AgHg3SbO6 (space group R-3c, rhombohedral) was studied in r²SCAN, where its shear modulus (Hill average) equals 25.23 GPa, its Young's modulus (Hill average) equals 65.86 GPa, its elastic constant C11 equals 88.03 GPa, its elastic constant C12 equals 38.27 GPa, its elastic constant C13 equals 35.33 GPa and its elastic constant C33 equals 115.8 GPa.